Computed values

Sr3ZnNb2O9 in P-3m1 by DFT (r2SCAN) → volume 12.9 Å³/atom
orthorhombic Li3CuS2 in Ibam by a calculation of effective masses (r²SCAN on HSE06's structure, without spin-orbit coupling) → mean hole mass in r2SCAN 1.04 mₑ, density-of-states mass of the electrons 0.54 mₑ, electron mass in the lightest direction 0.37 mₑ, electron mass in the heaviest direction 0.41 mₑ, electrons' distance to the next band at their edge 0.92 eV, density-of-states mass of the holes 1.13 mₑ
tetragonal LiAcBi2Te in P4/nmm by DFT-LDA → volume 29.0 Å³/atom
rhombohedral ZnSb2O3Cl2 in R32 by r²SCAN+D4 → net moment 0.00 μB/atom
orthorhombic PtRuO4 in Cmmm by DFT (r2SCAN) → energy of formation -0.92 eV/atom
CsScTe2 in P63/mmc by r²SCAN, of the electrons alone, at long wavelengths → birefringence 0.418, refractive index 2.654
hexagonal Zr5SiBi3 in P63/mcm by PBEsol, Reuss's bound at 300 K → Reuss bulk modulus at 300 K by PBEsol 108 GPa
rhombohedral BaHf(BO3)2 in R-3c by DFT (r2SCAN) → static permittivity 11.8
trigonal Sn5Sb4Te3 in P3m1 by r²SCAN+rVV10, for the best-conducting or the mean polarisation (remark: above a zero of ε1 at 0.74 eV that is too damped to count) → energy of the lowest plasmon for the best-conducting or the mean polarisation 15.87 eV
orthorhombic Cs2KAsO4 in Imm2 by DFT (r2SCAN) → theoretical band gap 3.62 eV
CsBi(SO4)2 in P-3 by r²SCAN+rVV10 → lowest optical vibration at Γ -44 cm⁻¹, highest vibration at Γ, with the longitudinal shift 1268 cm⁻¹
hexagonal Li4Zn(CN2)C in P-6m2 by DFT (r2SCAN) → theoretical band gap 0.00 eV